Computed values

1. PtAgCu2 in P4mm, in the NiAgCu2 lattice: optB86b-vdW density of states within about 0.2 eV of the Fermi energy 0.336 states/eV per atom, average Fermi velocity 8.182 10⁵ m/s
2. IrAl6Si2 in P-62m: hybrid DFT (HSE06) density of states within about 0.2 eV of the Fermi energy 0.158 states/eV per atom
3. HfCo2Ga in Fm-3m, -3% uniaxial strain along [111], other dimensions held: revTPSS density of states within about 0.2 eV of the Fermi energy 0.344 states/eV per atom, average Fermi velocity 3.919 10⁵ m/s, electron spin polarization in an energy window around EF 92.89 %, largest local spin magnetic moment μ_spin 0.599 μB
4. TaWMo2As4 in Pmm2, in the TaWMo2P4 lattice: r2SCAN+D3(BJ)-ATM density of states within about 0.2 eV of the Fermi energy 0.421 states/eV per atom
5. CaMgAgY in F-43m, uniaxial ε_[110] = +3.6%, ε⊥ = 0: hybrid DFT (HSE06) density of states within about 0.2 eV of the Fermi energy 0.656 states/eV per atom, average Fermi velocity 5.478 10⁵ m/s, E_strain 7.362 meV atom⁻¹, longitudinal stress in uniaxial tension (+) or compression (−) 2.393 GPa
6. Y2In in P63/mmc: vdW-DF3-opt2 density of states within about 0.2 eV of the Fermi energy 1.444 states/eV per atom
7. ZrNi3B in Pm-3m: DFT (LDA) density of states within about 0.2 eV of the Fermi energy 0.909 states/eV per atom
8. PbMgBiH in P4/nmm, in the BaMgBiH lattice: DFT (r2SCAN) density of states within about 0.2 eV of the Fermi energy 0.096 states/eV per atom
9. 1T-PdS2: vdW-DF2 density of states within about 0.2 eV of the Fermi energy 0.253 states/eV per atom, average Fermi velocity 2.911 10⁵ m/s
10. B2 RhGa: SOGGA11 density of states within about 0.2 eV of the Fermi energy 0.472 states/eV per atom, average Fermi velocity 4.353 10⁵ m/s
11. PtMn in Pm-3m: BEEF-vdW (remark: not the ground state) density of states within about 0.2 eV of the Fermi energy 0.531 states/eV per atom, average Fermi velocity 6.570 10⁵ m/s, electron spin polarization in an energy window around EF -37.23 %, largest local spin magnetic moment μ_spin 3.983 μB; vs experiment: PtMn (tetragonal, P4/mmm): ordered moment 4.3 μB (for Mn, 290 K)
12. CMo2 in P-3m1, biaxially strained by +1.5% in the (10-10) plane: r2SCAN+rVV10 density of states within about 0.2 eV of the Fermi energy 0.485 states/eV per atom, average Fermi velocity 6.321 10⁵ m/s, E_strain 9.704 meV atom⁻¹, average in-plane stress (tensile positive) 8.236 GPa